Q: What does ωB97X-D3(BJ) give for gaseous AlH(CF3)⁻ (singlet, anion of: hydrido(trifluoromethyl)aluminium)?
A: The ZPE correction is 0.482 eV, the ω_min (harmonic) is 101 cm-1 and the ω_max (harmonic) is 1556 cm-1.

Task: estimate the ωB97X-D3(BJ) result for gaseous VCp⁺ (quartet, cation of: (cyclopentadienyl)vanadium).
Answer: ZPE correction 2.320 eV